CaAl2Si2-type As2BaMg2 (11-20) surface, 6.7 Å film / r²SCAN+rVV10 / electron affinity 2.98 eV
ordered In0.875Ga0.125Se0.75S0.25 (space group No. 6), neutral In vacancy (V_In) (site 4 of 7), 32-atom cell, from the pure elements / DFT-LDA (remark: doubtful: it includes the strain energy of another functional's geometry) / defect formation energy 2.52 eV
As5Ga4In2P (space group No. 156), neutral As antisite on the Ga site (As_Ga) (site 3 of 4), 36-atom cell, from the pure elements / HSE (remark: doubtful: it includes the strain energy of another functional's geometry) / defect formation energy 2.34 eV
BeBr3Cs (space group No. 36) / r²SCAN / lattice constant a 7.538 Å / lattice constant b 14.22 Å / lattice constant c 6.286 Å / density 3.761 g/cm³ / mean distance to the nearest neighbour 2.471 Å / shortest distance between two atoms 2.148 Å
In3Ga3As4Sb2 (space group Pmm2), Si substituting for Sb (next to 4 In), 1 in 4 / rev-vdW-DF2 (remark: doubtful: it includes the strain energy of another functional's geometry) / substitution energy 0.75 eV
La4Sc (110) surface (space group No. 139), 10.2 Å film / r²SCAN / surface energy 0.81 J/m²
L12 MnNi3 (311) surface, 4.2 Å film / r²SCAN / net moment 1.56 μB per atom
Ca3O5Si (space group No. 186), F on the O site (F_O) (site 3 of 3), 1 in 20 / r²SCAN+D3(BJ) (remark: doubtful: it includes the strain energy of another functional's geometry) / substitution energy 2.15 eV
C3Mo4 (11-20) surface (space group No. 160), 6.0 Å film / HSE / work function 4.27 eV
MoN5TaW3 (space group No. 156), O on the N site (O_N) (site 1 of 5), 1 in 20 / GGA-PBEsol / substitution energy 0.17 eV
Ti4MnIr (space group P4/mmm) / HSE / density of states within about 0.2 eV of the Fermi level 0.681 states/eV per atom / spin polarisation near the Fermi level -3.79 % / largest spin moment on one atom 0.152 μB
beta-PbO2 (space group P42/mnm), (110) surface, 10.6 Å film / GGA-PBEsol / ionization potential 7.29 eV
NiO6SrTe (space group No. 149), neutral H interstitial (H_i), 27-atom cell / r²SCANh / calculated widest gap near the Fermi level 1.954 eV / calculated gap between filled and empty levels 1.954 eV / net spin moment of the cell 1 μB / largest spin moment on one atom 0.915 μB
Al3BNP3 (010) surface (space group No. 8), 8.7 Å film / HSE12 / calculated band gap 1.66 eV
Fe2Mn2Ni6Pd5Pt (space group No. 69) / SOGGA11 (remark: doubtful: it includes the strain energy of another functional's geometry) / energy of mixing from MnFePt3Ni3 and MnFePd3Ni3 in the Pmmm structure 1.254 meV/atom
CaGaZn3 (space group No. 107) / r²SCAN+rVV10 (remark: doubtful: it includes the strain energy of another functional's geometry) / energy of formation -0.32 eV per atom
GaTi6Zn (space group No. 200) / GGA-PBEsol / calculated band gap 0.00 eV
MgAg2Cu (space group I4/mmm), (100) surface, 6.0 Å film / r²SCAN / surface energy 1.11 J/m²
ordered Sc2Ga2.5Al0.5 (space group No. 83) / GGA-PBEsol / density of states within about 0.4 eV of the Fermi level 0.485 states/eV per atom
ErFS (100) surface (space group No. 129), 3.7 Å film / sX-LDA (remark: not the ground state) / largest spin moment on one atom 2.934 μB
AsFe2NSr (space group No. 63), Ni on the As site (Ni_As), 1 in 6 / r²SCAN / lattice constant a 3.857 Å / lattice constant b 11.16 Å / lattice constant c 7.265 Å / mean distance from the doped site to its 6 nearest neighbours 2.431 Å / change in volume per atom 10.76 %
Ti4TaRu (space group C2/m), (110) surface, 11.6 Å film / MACE-MPA-0 (machine-learned potential) / surface energy 1.99 J/m²
Hf2O, (001) thin film, about 8 Å thick, with Zr for the outermost Hf / HSEsol / work function 3.20 eV
InY4Zn3 (space group No. 166), Al on the In site (Al_In), 1 in 4 / GGA-PBEsol / density of states within about 0.4 eV of the Fermi level 0.817 states/eV per atom
Fe7Ni2, (0001) thin film, about 7 Å thick ({111} on the underlying cubic axes), with Ru for the outermost Fe / DFT-LDA / work function 4.53 eV
ordered Mg0.5Cd0.5S0.5Se0.5 (010) surface (space group No. 8), 10.4 Å film / HSE / mean distance to the nearest neighbour 2.476 Å / distance between the film's outermost nuclei 8.936 Å / shortest distance between two atoms 2.358 Å
MoNb8V2, (100) thin film, about 8 Å thick (on the ordered crystal's own axes), with W for the outermost V / HSE / work function 4.09 eV
C3Hf4 (11-20) surface (space group No. 166), 4.9 Å film / DFT-LDA / density of states within about 0.2 eV of the Fermi level 0.637 states/eV per atom
Ir8Nb (110) surface (space group No. 139), 5.8 Å film / r²SCAN+SOC / work function 5.16 eV
Au4Bi3Sn2 (010) surface (space group No. 12), 6.3 Å film / r²SCAN / work function 4.26 eV
PtS2Se2V (space group No. 12), nanosheet, 1 layer / r²SCAN+D3(BJ) / calculated band gap 0.00 eV
CaMnIrGe2 (space group I-4m2) / HISS / net moment 0.70 μB per atom